Relaxed structures from a DFT study of W on Mg's site in MgZn3Se4 (P-43m)

They can include metastable forms and reference structures, such as a clean host or a free molecule. Learned potentials proposed many of the starting structures, and made any amorphous part.

A periodic cell (Mg5Se24WZn18, charge -2, net moment 4 μB), relaxed in DD-RSH-CAM with forces of up to 0.12 eV/Å left:
48
Lattice="-5.7376 -5.7376 5.7376 -5.7376 5.7376 5.7376 -5.7376 0 -11.4751" pbc="T T T"
Se -7.022 -1.267 -10.189
Se -7.18 1.515 -7.203
Zn -9.194 -3.465 -6.212
Mg -11.391 0.025 -5.819
Zn -8.629 2.903 -5.766
Mg -5.855 -0.041 -5.709
Se -7.311 -1.54 -4.342
Se -10.001 1.497 -4.281
Se -9.935 -4.3 -3.994
Zn -14.228 -0.058 -2.962
Zn -3.021 -0.047 -2.952
Zn -11.475 2.98 -2.96
Zn -5.843 -2.797 -2.876
Zn -8.554 -0.017 -2.917
Zn -11.432 -2.813 -2.814
Se -12.859 1.468 -1.564
Se -7.197 1.474 -1.455
Se -7.193 -4.229 -1.361
Se -4.344 -1.459 -1.441
Se -10.008 -1.361 -1.406
Se -10.04 4.261 -1.393
Mg -11.494 0.081 0.03
Zn -8.619 2.845 0.027
Zn -8.591 -2.752 0.08
Mg -5.806 -0.025 0.065
Se -10.1 -4.253 1.389
Se -4.296 1.51 1.407
Se -12.945 -1.43 1.469
Se -10.037 1.499 1.522
Se -7.206 4.286 1.464
Se -7.134 -1.512 1.567
Zn -2.755 0.089 2.73
Zn -8.559 -0.011 2.823
Zn -11.475 -2.849 2.872
Zn -5.707 2.89 2.889
Zn -14.278 -0.045 3.024
Zn -5.227 -3.484 3.468
Se -7.468 -4.297 4.168
Se -4.163 -1.282 4.159
Se -10.065 -1.379 4.268
Se -7.191 1.497 4.271
W -5.55 -5.291 5.55
Zn -8.644 -2.827 5.686
Zn -8.516 2.996 5.727
Mg -11.464 0.061 5.8
Se -7.089 -1.505 7.089
Se -9.874 1.467 7.135
Se -9.974 -1.42 9.968

A periodic cell (Mg5Se24WZn18, charge -4), relaxed in DD-RSH-CAM:
48
Lattice="-5.7376 -5.7376 5.7376 -5.7376 5.7376 5.7376 -5.7376 0 -11.4751" pbc="T T T"
Se -7.228 1.542 -7.229
Zn -9.219 -3.663 -6.263
Mg -11.326 -0.035 -5.878
Mg -5.901 -0.029 -5.769
Zn -8.682 2.986 -5.818
Se -7.295 -1.513 -4.312
Se -10.006 1.503 -4.311
Se -9.915 -4.362 -3.987
Zn -14.207 -0.158 -2.955
Zn -11.535 3.027 -3.034
Zn -8.57 0.017 -2.923
Zn -3.111 -0.019 -2.932
Zn -11.387 -2.871 -2.82
Zn -5.861 -2.809 -2.844
Se -12.812 1.435 -1.615
Se -4.356 -1.494 -1.409
Se -10.008 -1.351 -1.411
Se -15.787 -1.226 -1.402
Se -7.192 1.482 -1.433
Se -10.078 4.191 -1.354
Se -7.168 -4.224 -1.285
Mg -11.532 0.058 0.033
Zn -8.6 -2.731 0.091
Mg -5.771 -0.007 0.081
Zn -8.618 2.839 0.08
Se -1.175 -1.126 1.169
Se -10.162 -4.223 1.335
Se -4.296 1.531 1.436
Se -12.997 -1.391 1.511
Se -10.065 1.472 1.542
Se -7.229 4.301 1.511
Se -7.154 -1.465 1.563
Zn -2.733 0.035 2.687
Zn -11.507 -2.826 2.851
Zn -8.554 0.016 2.872
Zn -5.63 2.979 2.958
Zn -14.337 -0.03 3.136
Zn -5.196 -3.66 3.454
Se -7.494 -4.308 4.115
Se -4.107 -1.335 4.097
Se -10.082 -1.381 4.272
Se -7.151 1.507 4.281
W -5.555 -5.193 5.507
Zn -8.654 -2.875 5.653
Zn -8.435 3.05 5.77
Mg -11.44 0.049 5.867
Se -7.048 -1.561 7.05
Se -9.775 1.436 7.095

A periodic cell (Mg5Se24WZn18, charge -4, net moment 2 μB), relaxed in DD-RSH-CAM with forces of up to 0.12 eV/Å left:
48
Lattice="-5.7376 -5.7376 5.7376 -5.7376 5.7376 5.7376 -5.7376 0 -11.4751" pbc="T T T"
Se -7.215 1.542 -7.202
Zn -9.247 -3.676 -6.244
Mg -11.313 -0.044 -5.887
Mg -5.889 -0.038 -5.755
Zn -8.68 2.959 -5.815
Se -12.781 -1.511 -4.428
Se -7.301 -1.514 -4.308
Se -10.006 1.498 -4.312
Se -9.957 -4.315 -3.955
Zn -14.174 -0.08 -2.998
Zn -11.519 3.012 -3.034
Zn -8.574 0.011 -2.912
Zn -3.065 -0.022 -2.91
Zn -11.428 -2.846 -2.828
Zn -5.874 -2.814 -2.843
Se -12.805 1.475 -1.597
Se -15.71 -1.29 -1.501
Se -4.354 -1.5 -1.422
Se -10.013 -1.342 -1.395
Se -7.192 1.482 -1.438
Se -10.059 4.21 -1.372
Se -7.207 -4.245 -1.308
Mg -11.521 0.082 0.031
Zn -8.609 -2.738 0.093
Mg -5.773 -0.014 0.074
Zn -8.62 2.839 0.07
Se -1.219 -1.153 1.22
Se -10.14 -4.25 1.371
Se -4.308 1.536 1.425
Se -12.978 -1.408 1.49
Se -10.061 1.486 1.55
Se -7.224 4.296 1.498
Se -7.157 -1.476 1.557
Zn -2.748 0.079 2.707
Zn -11.493 -2.824 2.862
Zn -8.555 0.007 2.866
Zn -5.644 2.944 2.946
Zn -14.346 -0.027 3.072
Zn -5.217 -3.675 3.493
Se -4.1 -1.344 4.092
Se -7.522 -4.294 4.17
Se -10.085 -1.365 4.273
Se -7.147 1.496 4.281
W -5.519 -5.274 5.499
Zn -8.629 -2.857 5.687
Zn -8.436 3.03 5.76
Mg -11.451 0.061 5.85
Se -9.819 1.479 7.087

A periodic cell (Mg5Se24WZn18, charge -3, net moment 3 μB), relaxed in DD-RSH-CAM:
48
Lattice="-5.7376 -5.7376 5.7376 -5.7376 5.7376 5.7376 -5.7376 0 -11.4751" pbc="T T T"
Se -6.964 -1.2 -10.22
Se -7.2 1.496 -7.186
Zn -9.224 -3.578 -6.27
Mg -11.351 -0.047 -5.856
Zn -8.645 2.904 -5.771
Mg -5.851 -0.043 -5.71
Se -12.825 -1.506 -4.376
Se -7.3 -1.517 -4.313
Se -10.011 1.476 -4.295
Se -9.963 -4.276 -3.982
Zn -14.213 -0.035 -2.964
Zn -11.47 3.007 -2.997
Zn -5.843 -2.785 -2.853
Zn -8.563 -0.003 -2.899
Zn -3.017 0.032 -2.894
Zn -11.449 -2.837 -2.796
Se -12.814 1.49 -1.583
Se -15.686 -1.409 -1.516
Se -4.333 -1.448 -1.435
Se -10.027 -1.344 -1.394
Se -7.198 1.489 -1.434
Se -10.033 4.247 -1.379
Se -7.207 -4.214 -1.347
Mg -11.508 0.096 0.043
Zn -8.61 -2.732 0.081
Mg -5.795 -0.018 0.075
Zn -8.608 2.866 0.065
Se -10.117 -4.236 1.387
Se -12.976 -1.404 1.48
Se -10.04 1.505 1.543
Se -4.314 1.496 1.455
Se -7.213 4.327 1.503
Se -7.149 -1.5 1.557
Zn -8.555 -0.007 2.843
Zn -2.763 0.035 2.756
Zn -11.499 -2.83 2.862
Zn -5.696 2.913 2.909
Zn -14.333 -0.001 3.03
Zn -5.202 -3.785 3.377
Se -4.184 -1.38 4.096
Se -7.512 -4.235 4.238
Se -10.094 -1.367 4.261
Se -7.157 1.485 4.274
W -5.495 -5.303 5.465
Zn -8.702 -2.815 5.735
Zn -8.436 3.053 5.707
Mg -11.476 0.069 5.798
Se -9.796 1.457 7.014

A periodic cell (Mg5Se24WZn18), relaxed in DD-RSH-CAM:
48
Lattice="-5.7376 -5.7376 5.7376 -5.7376 5.7376 5.7376 -5.7376 0 -11.4751" pbc="T T T"
Se -7.154 -1.411 -10.045
Zn -8.593 0.016 -8.601
Se -10.002 -1.447 -7.196
Se -7.19 1.478 -7.189
W -11.462 -5.726 -5.734
Zn -8.598 -2.859 -5.738
Mg -11.465 0.008 -5.732
Mg -5.731 0.012 -5.73
Zn -8.603 2.882 -5.73
Se -10.039 -4.301 -4.309
Se -7.191 -1.454 -4.274
Se -12.928 -1.448 -4.269
Se -10.006 1.467 -4.272
Zn -11.466 -2.863 -2.868
Zn -5.727 -2.862 -2.866
Zn -14.334 0.018 -2.867
Zn -8.597 0.006 -2.863
Zn -2.857 0.005 -2.858
Zn -11.46 2.885 -2.87
Se -7.193 -4.271 -1.46
Se -10.006 -1.456 -1.456
Se -4.272 -1.45 -1.453
Se -12.923 1.478 -1.461
Se -7.188 1.466 -1.451
Se -10.006 4.292 -1.452
Se -15.774 -1.412 -1.423
Zn -8.597 -2.865 0.005
Mg -11.469 0.01 -0.001
Mg -5.725 0.01 0.014
Zn -8.596 2.88 0.005
Se -10.002 -4.271 1.472
Se -12.922 -1.452 1.465
Se -7.188 -1.456 1.467
Se -10.006 1.467 1.462
Se -4.269 1.477 1.472
Se -7.187 4.292 1.464
Zn -11.467 -2.862 2.878
Zn -5.726 -2.861 2.877
Zn -14.336 0.005 2.868
Zn -8.598 0.007 2.874
Zn -5.732 2.884 2.88
Se -7.153 -4.301 4.318
Se -10.004 -1.453 4.286
Se -7.187 1.467 4.283
Zn -8.594 -2.861 5.745
Mg -11.463 0.013 5.743
Zn -8.589 2.884 5.739
Se -10.002 1.479 7.2

A periodic cell (Mg5Se24WZn18, net moment 2 μB), relaxed in DD-RSH-CAM:
48
Lattice="-5.7376 -5.7376 5.7376 -5.7376 5.7376 5.7376 -5.7376 0 -11.4751" pbc="T T T"
Se -7.19 -1.333 -10.017
Zn -8.638 0.03 -8.559
Se -10.025 -1.468 -7.175
Se -7.176 1.455 -7.178
Zn -8.626 -2.892 -5.718
Mg -11.46 0.027 -5.737
Mg -5.724 -0.001 -5.716
Zn -8.555 2.869 -5.71
Se -10.07 -4.344 -4.308
Se -12.9 -1.457 -4.292
Se -7.212 -1.457 -4.277
Se -10.019 1.502 -4.269
Zn -11.469 -2.889 -2.873
Zn -5.74 -2.861 -2.873
Zn -8.609 0.022 -2.869
Zn -2.867 0.001 -2.854
Zn -14.269 0.063 -2.926
Zn -11.485 2.94 -2.879
Se -7.201 -4.264 -1.461
Se -15.629 -1.484 -1.545
Se -10.009 -1.459 -1.468
Se -4.288 -1.45 -1.458
Se -12.914 1.499 -1.464
Se -7.188 1.468 -1.453
Se -9.999 4.294 -1.447
Zn -8.602 -2.854 0.009
Mg -11.458 0.017 -0.014
Mg -5.746 -0.006 0.017
Zn -8.594 2.879 0.006
Se -10.003 -4.266 1.479
Se -7.196 -1.464 1.494
Se -12.904 -1.437 1.47
Se -10.005 1.471 1.465
Se -4.293 1.46 1.471
Se -7.19 4.305 1.462
Zn -11.456 -2.853 2.889
Zn -5.754 -2.895 2.913
Zn -14.336 0.002 2.869
Zn -8.595 0.024 2.891
Zn -5.747 2.881 2.858
Se -9.999 -1.444 4.3
Se -7.196 1.504 4.304
Se -7.184 -4.326 4.358
W -5.645 5.631 5.629
Mg -11.464 0.026 5.74
Zn -8.607 -2.874 5.766
Zn -8.597 2.934 5.77
Se -10.008 1.494 7.202

A periodic cell (Mg5Se24WZn18, net moment 4 μB), relaxed in DD-RSH-CAM:
48
Lattice="-5.7376 -5.7376 5.7376 -5.7376 5.7376 5.7376 -5.7376 0 -11.4751" pbc="T T T"
Se -7.241 -1.34 -9.959
Zn -8.681 0.038 -8.528
Se -10.043 -1.498 -7.156
Se -7.212 1.48 -7.179
Zn -8.615 -2.919 -5.722
Mg -11.46 0.027 -5.737
Mg -5.764 -0.005 -5.737
Zn -8.589 2.935 -5.732
Se -12.878 -1.499 -4.317
Se -7.221 -1.47 -4.276
Se -10.016 1.518 -4.29
Se -9.959 -4.372 -4.221
Zn -11.454 -2.915 -2.877
Zn -5.746 -2.866 -2.866
Zn -14.235 0.046 -2.95
Zn -8.616 0.026 -2.883
Zn -2.925 -0.025 -2.93
Zn -11.464 2.943 -2.88
Se -10.011 -1.456 -1.48
Se -15.66 -1.37 -1.536
Se -4.3 -1.444 -1.463
Se -12.895 1.491 -1.477
Se -7.19 1.46 -1.461
Se -7.163 -4.258 -1.409
Se -10 4.285 -1.426
Zn -8.607 -2.843 0.01
W -17.179 -0.012 -0.02
Mg -11.455 0.016 -0.012
Mg -5.75 -0.001 0.02
Zn -8.595 2.856 0.008
Se -10.043 -4.259 1.433
Se -7.19 4.288 1.444
Se -7.198 -1.459 1.499
Se -12.896 -1.436 1.474
Se -10.008 1.462 1.476
Se -4.299 1.472 1.477
Zn -11.455 -2.858 2.886
Zn -5.745 -2.911 2.889
Zn -14.272 -0.023 2.945
Zn -8.59 0.026 2.903
Zn -5.726 2.927 2.878
Se -7.239 -4.37 4.234
Se -9.983 -1.463 4.301
Se -7.177 1.515 4.3
Zn -8.584 -2.918 5.741
Zn -8.587 2.948 5.741
Mg -11.43 0.012 5.763
Se -9.97 1.497 7.192

A periodic cell (Mg5Se24WZn18, charge -1, net moment 5 μB), relaxed in DD-RSH-CAM with forces of up to 0.20 eV/Å left:
48
Lattice="-5.7376 -5.7376 5.7376 -5.7376 5.7376 5.7376 -5.7376 0 -11.4751" pbc="T T T"
Se -9.952 4.171 -7.255
Se -9.996 -1.443 -7.211
Se -7.179 1.433 -7.221
Mg -5.732 -0.008 -5.757
Zn -8.636 -2.892 -5.745
Mg -11.463 -0.001 -5.748
Zn -8.582 2.833 -5.749
Se -7.189 -1.453 -4.286
Se -10.011 1.456 -4.278
Se -9.953 -4.219 -4.175
Zn -5.743 -2.863 -2.866
Zn -11.48 -2.848 -2.863
Zn -8.603 0.001 -2.877
Zn -2.896 -0.001 -2.892
Zn -11.498 2.915 -2.926
Zn -14.366 0.01 -2.833
Se -4.276 -1.468 -1.465
Se -12.922 1.488 -1.475
Se -7.187 1.463 -1.468
Se -10.006 4.263 -1.462
Se -7.186 -4.258 -1.432
Se -10.015 -1.425 -1.439
Zn -8.602 -2.834 0.01
Mg -11.49 0.031 -0.002
Mg -5.732 -0.007 -0.014
Zn -8.597 2.867 -0.002
Se -10.037 -4.26 1.43
Se -12.933 -1.451 1.449
Se -4.272 1.438 1.437
Se -7.179 -1.449 1.467
Se -10.015 1.468 1.462
Se -7.193 4.277 1.459
Zn -2.82 -0.038 2.806
Zn -11.473 -2.852 2.858
Zn -5.719 -2.908 2.918
Zn -14.326 0.002 2.891
Zn -8.6 0 2.868
Zn -5.732 2.837 2.857
Se -7.327 -4.205 4.21
Se -10.047 -1.422 4.277
Se -7.202 1.455 4.282
W -5.569 -5.544 5.538
Zn -8.627 -2.834 5.751
Mg -11.472 0.031 5.768
Zn -8.555 2.912 5.763
Se -7.108 4.355 7.105
Se -7.192 -1.437 7.193
Se -9.991 1.481 7.198

A periodic cell (Mg5Se24WZn18, charge +1, net moment 1 μB), relaxed in DD-RSH-CAM:
48
Lattice="-5.7376 -5.7376 5.7376 -5.7376 5.7376 5.7376 -5.7376 0 -11.4751" pbc="T T T"
Zn -8.613 0.05 -8.597
Se -7.193 1.47 -7.193
Zn -8.574 -2.852 -5.781
Mg -5.731 0.006 -5.723
Zn -8.587 2.86 -5.705
Se -10.051 -4.311 -4.34
Se -7.202 -1.469 -4.29
Se -10.009 1.448 -4.288
Zn -11.49 -2.858 -2.859
Zn -2.885 -0.05 -2.895
Zn -8.595 -0.006 -2.872
Zn -11.424 2.865 -2.87
Zn -5.728 2.858 -2.865
Se -7.205 -4.281 -1.493
Se -10.003 -1.478 -1.477
Se -4.291 -1.459 -1.465
Se -12.915 1.471 -1.485
Se -7.195 1.457 -1.467
Se -10.015 4.291 -1.459
Se -15.786 -1.421 -1.424
Zn -8.6 -2.886 -0.01
Mg -11.452 0 -0.024
Mg -5.748 -0.001 0.003
Zn -8.599 2.863 -0.011
Se -12.908 -1.459 1.445
Se -10.004 1.458 1.446
Se -7.184 4.288 1.438
Se -9.993 -4.281 1.473
Se -7.196 -1.479 1.458
Se -4.284 1.471 1.462
Zn -5.703 -2.854 2.835
Zn -11.471 2.857 2.844
Zn -14.314 -0.048 2.872
Zn -8.605 -0.006 2.851
Zn -5.772 2.864 2.85
Se -7.148 -4.307 4.313
Se -9.998 -1.468 4.269
Se -4.258 -1.455 4.252
Se -7.189 1.447 4.267
Mg -11.467 0.006 5.704
Mg -5.731 -0.008 5.728
Zn -8.611 2.86 5.684
Zn -8.623 -2.853 5.756
Se -7.15 4.316 7.143
Se -7.201 -1.457 7.202
Se -10.002 1.469 7.172
Zn -8.582 0.046 8.575
W -11.471 0.004 11.463

A periodic cell (Mg5Se24WZn18, charge +1, net moment 3 μB), relaxed in DD-RSH-CAM with forces of up to 0.17 eV/Å left:
48
Lattice="-5.7376 -5.7376 5.7376 -5.7376 5.7376 5.7376 -5.7376 0 -11.4751" pbc="T T T"
Se -7.186 1.458 -7.184
Zn -8.591 -2.875 -5.774
Mg -5.73 -0.008 -5.72
Zn -8.558 2.854 -5.701
Se -10.08 -4.347 -4.346
Se -7.217 -1.479 -4.289
Se -10.019 1.478 -4.292
Zn -11.497 -2.872 -2.87
Zn -8.604 0.001 -2.878
Zn -2.884 -0.035 -2.884
Zn -11.441 2.9 -2.882
Zn -5.726 2.861 -2.864
Se -7.209 -4.278 -1.493
Se -10.007 -1.484 -1.488
Se -4.293 -1.457 -1.47
Se -15.642 -1.44 -1.541
Se -12.903 1.487 -1.49
Se -7.194 1.455 -1.469
Se -10.007 4.291 -1.463
Zn -8.601 -2.881 -0.009
Mg -11.448 0.001 -0.029
Mg -5.753 -0.012 0.006
Zn -8.596 2.865 -0.011
Se -12.905 -1.45 1.448
Se -10.001 1.458 1.446
Se -7.189 4.3 1.444
Se -9.996 -4.28 1.471
Se -7.193 -1.492 1.478
Se -1.497 -1.349 1.469
Se -4.303 1.471 1.463
Zn -11.472 2.857 2.844
Zn -5.771 2.873 2.84
Zn -5.716 -2.884 2.868
Zn -14.32 -0.037 2.864
Zn -8.597 0.003 2.859
Zn -2.932 0.066 2.927
Se -9.995 -1.463 4.271
Se -4.287 -1.473 4.283
Se -7.187 1.48 4.28
Se -7.167 -4.337 4.362
Mg -11.468 0.01 5.704
Mg -5.728 0.005 5.725
Zn -8.617 2.885 5.699
W -5.692 5.626 5.678
Zn -8.632 -2.855 5.768
Se -7.171 -1.465 7.169
Se -10.004 1.477 7.173
Zn -8.518 0.073 8.519

A periodic cell (Mg5Se24WZn18, charge +1, net moment 3 μB), relaxed in DD-RSH-CAM with forces of up to 0.16 eV/Å left:
48
Lattice="-5.7376 -5.7376 5.7376 -5.7376 5.7376 5.7376 -5.7376 0 -11.4751" pbc="T T T"
Se -7.24 1.474 -7.191
Zn -8.549 -2.856 -5.776
W -11.437 -5.59 -5.685
Mg -5.768 0.003 -5.74
Zn -8.612 2.886 -5.693
Se -7.204 -1.476 -4.273
Se -10.018 1.453 -4.287
Se -9.898 -4.303 -4.186
Zn -2.958 -0.078 -2.957
Zn -14.316 0.02 -2.878
Zn -8.608 -0.005 -2.872
Zn -5.734 2.846 -2.861
Zn -11.433 2.894 -2.897
Zn -11.494 -2.865 -2.826
Se -10.002 -1.478 -1.468
Se -4.314 -1.455 -1.454
Se -7.207 1.447 -1.464
Se -12.9 1.478 -1.497
Se -7.158 -4.277 -1.423
Se -10.027 4.275 -1.44
Zn -8.602 -2.88 0.004
Mg -11.451 0.004 -0.015
Mg -5.766 -0.004 0.024
Zn -8.609 2.841 -0.002
Se -10.04 -4.277 1.433
Se -1.425 -1.389 1.373
Se -7.195 4.274 1.434
Se -12.904 -1.46 1.452
Se -7.201 -1.491 1.487
Se -10.007 1.446 1.467
Se -4.31 1.474 1.493
Zn -5.73 -2.898 2.852
Zn -8.604 -0.013 2.873
Zn -2.902 0.021 2.878
Zn -11.475 2.849 2.862
Zn -5.794 2.885 2.883
Zn -14.236 -0.086 2.975
Se -7.256 -4.381 4.238
Se -9.996 -1.491 4.278
Se -4.277 -1.492 4.268
Se -7.196 1.445 4.287
Mg -11.435 -0.013 5.745
Mg -5.739 -0.021 5.74
Zn -8.619 2.872 5.679
Zn -8.638 -2.89 5.757
Se -7.206 -1.493 7.205
Se -9.977 1.467 7.195
Se -10.086 -1.379 10.084
